When the SiH3N(CH3)2* → N(CH3)2* + SiH3* step on a mixed Ni/Si-terminated NiSi(111) slab carrying 1.3 co-adsorbed iPr-amd per nm² (1.54 nm² cell, iPr-amd: N,N'-diisopropylacetamidinate) is calculated with harmonic transition-state theory on RPBE//rev-vdW-DF2 (remark: an adsorbed state may be short-lived; only an estimate, as no saddle converged; may be too fast, as any rise to the separated fragments isn't counted; the reactant is unbound in this method, so this means little), the log10 of the forward rate constant in s⁻¹ (200 °C) is 11.3, the log10 of the forward rate constant in s⁻¹ (300 °C) is 11.6 and the log10 of the forward rate constant in s⁻¹ (400 °C) is 11.8.

We ran HSE06-D3(BJ)//r²SCAN+rVV10 on the etch step (*Ge)2SiCl2 + Cl(g) → (*Ge)SiCl3 + *Ge• (Cl• breaking the Si-Ge back bond, from the Si side; once the site has reacted with 1 Cl2) on Si0.5Ge0.5(100)-(2×1), with one Cl on each dimer atom (at a site where one Si atom starts bonded to Cl at 2.03, Cl at 2.09, Ge at 2.37, Ge at 2.43 Å, 1.22 nm² cell) (remark: this method missed its lab check on barriers; a higher saddle may lie on the way; includes the strain of a crowded layer; one random arrangement of the alloy; semilocal DFT tends to lower or remove radicals' barriers; the path was followed in a higher electronic state; the saddle covers only a later part of the step; the saddle may be that of another motion) and found that its activation barrier (from the adsorbed state) is 0.02 eV.

We ran RPBE//rev-vdW-DF2 on Rh(cod)* → Rh(cyclo[CH2CH2CHCHCH2CHCHCH])* + H* on Rh(100) (cod: 1,5-cyclooctadiene) (remark: this method puts whole depositions too far uphill) and found that its reaction energy (each species adsorbed separately) is 0.67 eV.

When gallium-site osmium (Os_Ga) in monoclinic Ga2O3 (charge +1, spin 1, on the Ga site with 6 O at a mean 2.00 Å, about Cs symmetry, nucleus: Ga with 6 O at 1.91 to 2.16 Å, 3.14 Å from the atom with the most spin, mean of 2 alike) is calculated with r²SCAN on HSE06 geometries, the quadrupole coupling eQVzz/h of ⁶⁹Ga is 12.1 MHz and the net spin on the atom (in its Voronoi cell) is 0.008 electrons.

We ran PBEsol on HSE06 geometries on a manganese–vacancy defect pair (Mn_Ga–V_Ga) in alpha-GaN (charge +1, spin 2, about C1 symmetry, nucleus: Ga with 4 N at 1.93 to 1.96 Å, 6.11 Å from the atom with the most spin) (remark: a state with opposed spins is lower; the ground state is unsure) and found that its quadrupole coupling eQVzz/h of ⁶⁹Ga is 10.3 MHz and its net spin on the atom (in its Voronoi cell) is -0.001 electrons.

We ran DD-PBE0 on HSE06 geometries on a gallium–germanium defect pair (Ga_Zr–Ge_Zr) in m-ZrO2 (charge 0, spin 1/2, about C1 symmetry, nucleus: Zr with 7 O at 2.04 to 2.37 Å, 4.83 Å from the atom with the most spin) (remark: a lower, rearranged state exists) and found that its quadrupole coupling eQVzz/h of ⁹¹Zr is -34.0 MHz and its net spin on the atom (in its Voronoi cell) is 0.000 electrons.

We ran PBE0-D3(BJ)//ωB97X-D3(BJ) on the ligand redistribution HfCl4(g) + Ga(CH3)3(g) → Hf(CH3)Cl3(g) + Ga(CH3)2Cl(g) (remark: not checked against measurements) and found that its reaction enthalpy at 298 K is 32.9 kJ/mol.

When hydrogen interstitial near the heterointerface of an amorphous HfO2 film on amorphous In2O3 (depth of 2.3 Å in amorphous In2O3 from interface 1, 1 O neighbor(s) in charge state +1, 2 In neighbor(s) in charge state -1, EF = E_VBM of a-In2O3, referenced to molecular H2) is calculated with HISS (remark: one site in one model; its depth differs with its charge; not checked against measurements), the formation energy (charge -1) is 4.25 eV.

We ran HSE06 on r²SCAN geometries on a Ga atom (bonded to 4 O; 3.69 Å from the defect) at an O vacancy with one H 2.2 Å away (charge -1; as H on metal; the missing O was bonded to 2 Ga and 1 Zn; the metals nearest to the vacant site are Ga at 1.6 Å, Ga at 1.6 Å, Zn at 2.1 Å, Ga at 3.2 Å and Zn at 3.4 Å) in InGaZnO4 (amorphous, quench rate = 3 K/ps) (remark: such values missed their lab check; a learned potential made the glass; metals trap two of the electrons, and in HSE06 such forms are almost never as stable as charge +1) and found that its quadrupole coupling C_Q of ⁷¹Ga is -21.5 MHz.

When the aqueous-phase deprotonation reaction [Y(C2H7O7P2)(H2O)6]²⁺ → [Y(C2H6O7P2)(H2O)6]⁺ + H⁺ (ligand, in any protonation state: 1-hydroxyethane-1,1-diphosphonate) is calculated with PBE0-D3(BJ)/SMD//B3LYP-D4 with 12 explicit outer waters (remark: the same calculation in ωB97M-V/SMD missed its lab check; the method's mean absolute error on like measurements is 2.2 log units), the pKa at 25 °C is -3.5.

When a lone Pd adatom at a B-type step edge on the Pd(111) surface is calculated with transition-state theory on PBEsol (remark: the same calculation in r2SCAN+rVV10 missed its lab check on barriers; the program warned about an electronic state), the rate per path of descending the step by a hop (25 °C) is 3.6 s⁻¹, the rate per path of descending the step by a hop (100 °C) is 820 s⁻¹, the rate per path of descending the step by a hop (250 °C) is 410000 s⁻¹ and the rate per path of descending the step by a hop (400 °C) is 1.3e+07 s⁻¹.

We ran RPBE//rev-vdW-DF2 on CH3CH(CH3)NC(CH2)NC(CH3)CH3 adsorbed on the Al/Cu-terminated (001) surface of η2-CuAl, indexed with b < c < a (remark: the same calculation in rev-vdW-DF2 missed its lab check) and found that its formation energy (against CH4(g), NH3(g) and H2(g)) is 9.20 eV.